DFT results

monoclinic As3La6P2Sb in C2/m / r²SCAN+rVV10 / centroid of the occupied Sb 5p PDOS (EF = 0) -1.48 eV / number of 4s electrons per arsenic atom in filled states 1.6 / centroid of the occupied As 4s PDOS (EF = 0) -9.62 eV / number of 4p electrons per arsenic atom in filled states 3.9 / centroid of the occupied As 4p PDOS (EF = 0) -1.63 eV / number of 3p electrons per phosphorus atom in filled states 4.0
triclinic Bi3In2 in P1 / r²SCAN+rVV10 / centroid of the occupied Bi 6p PDOS (EF = 0) -2.63 eV
tetragonal GaNiS2 in P-4m2 / r2SCAN meta-GGA / centroid of the occupied S 3p PDOS (EF = 0) -5.09 eV
monoclinic SbTe4V in C2/m / r²SCAN+rVV10 / centroid of the occupied Te 5s PDOS (EF = 0) -10.90 eV / number of 5p electrons per tellurium atom in filled states 4.3 / centroid of the occupied Te 5p PDOS (EF = 0) -2.46 eV
Tl5I5Br in C2/m / r²SCAN+rVV10 / centroid of the occupied Br 4p PDOS (EF = 0) -2.29 eV
orthorhombic ClCrSm8Te13 in Cmc21 / r²SCAN+rVV10 / centroid of the occupied Te 5p PDOS (EF = 0) -2.62 eV / number of 3p electrons per chlorine atom in filled states 5.4 / centroid of the occupied Cl 3p PDOS (EF = 0) -5.36 eV
monoclinic C3Cr2Yb2 in C2/m / r2SCAN meta-GGA / centroid of the occupied C 2p PDOS (EF = 0) -3.59 eV
monoclinic BiPTe2Y4 in P2/m / r²SCAN+rVV10 / centroid of the occupied P 3p PDOS (EF = 0) -3.42 eV / number of 5s electrons per tellurium atom in filled states 1.6 / centroid of the occupied Te 5s PDOS (EF = 0) -12.43 eV / number of 5p electrons per tellurium atom in filled states 4.6 / centroid of the occupied Te 5p PDOS (EF = 0) -4.09 eV
La6P3TeS2 in C2/m / r²SCAN+rVV10 / centroid of the occupied Te 5s PDOS (EF = 0) -11.97 eV / number of 5p electrons per tellurium atom in filled states 4.3 / centroid of the occupied Te 5p PDOS (EF = 0) -3.72 eV / number of 3p electrons per sulfur atom in filled states 4.6 / centroid of the occupied S 3p PDOS (EF = 0) -4.26 eV
monoclinic As3P2SY6 in C2/m / r2SCAN meta-GGA / centroid of the occupied P 3p PDOS (EF = 0) -2.97 eV / number of 3p electrons per sulfur atom in filled states 4.7 / centroid of the occupied S 3p PDOS (EF = 0) -4.89 eV
monoclinic C3Hf2S3Sc4 in C2/c / r2SCAN meta-GGA / centroid of the occupied S 3p PDOS (EF = 0) -4.75 eV
monoclinic Ag3NpSe4 in C2/m / r2SCAN meta-GGA / centroid of the occupied Se 4p PDOS (EF = 0) -2.99 eV
tetragonal AlBaBi2 in P4/nmm / r²SCAN+rVV10 / centroid of the occupied Bi 6p PDOS (EF = 0) -2.07 eV
monoclinic SSn3Te2 in C2/c / r²SCAN+rVV10 / centroid of the occupied Te 5p PDOS (EF = 0) -3.39 eV / number of 3p electrons per sulfur atom in filled states 4.6 / centroid of the occupied S 3p PDOS (EF = 0) -3.62 eV
tetragonal EuOsP2Ru in I-4m2 / r2SCAN meta-GGA / centroid of the occupied Os 5d PDOS (EF = 0) -3.35 eV / number of 3p electrons per phosphorus atom in filled states 3.4 / centroid of the occupied P 3p PDOS (EF = 0) -5.08 eV
monoclinic GeMnSe3 in P21/m / r²SCAN+rVV10 / centroid of the occupied Se 4p PDOS (EF = 0) -3.27 eV
orthorhombic Ce2Te5 in Cmcm / r²SCAN+rVV10 / centroid of the occupied Te 5p PDOS (EF = 0) -2.87 eV
monoclinic GeNi2S3 in Cc / r2SCAN meta-GGA / centroid of the occupied S 3p PDOS (EF = 0) -5.17 eV
triclinic C18H12AuS12 in P-1 / r²SCAN+rVV10 / centroid of the occupied S 3p PDOS (EF = 0) -5.05 eV
monoclinic AgHfRbSSeTe in P21/m / r²SCAN+rVV10 / centroid of the occupied Te 5s PDOS (EF = 0) -11.64 eV / number of 5p electrons per tellurium atom in filled states 4.7 / centroid of the occupied Te 5p PDOS (EF = 0) -2.95 eV / number of 4p electrons per selenium atom in filled states 4.8 / centroid of the occupied Se 4p PDOS (EF = 0) -3.66 eV / number of 3p electrons per sulfur atom in filled states 4.7
Hf2Ti4Al3C3 in C2/c / r2SCAN meta-GGA / centroid of the occupied C 2p PDOS (EF = 0) -3.54 eV
Y4CBi2 in I4/mmm / r²SCAN+rVV10 / centroid of the occupied Bi 6p PDOS (EF = 0) -3.23 eV
monoclinic BiLa6P2S3 in C2/m / r²SCAN+rVV10 / centroid of the occupied Bi 6p PDOS (EF = 0) -2.16 eV / number of 3p electrons per phosphorus atom in filled states 3.8 / centroid of the occupied P 3p PDOS (EF = 0) -2.61 eV / number of 3p electrons per sulfur atom in filled states 4.6 / centroid of the occupied S 3p PDOS (EF = 0) -4.42 eV
monoclinic C3LaScW2 in Cm / r2SCAN meta-GGA / centroid of the occupied W 5d PDOS (EF = 0) -3.31 eV / number of 2p electrons per carbon atom in filled states 3.3 / centroid of the occupied C 2p PDOS (EF = 0) -3.71 eV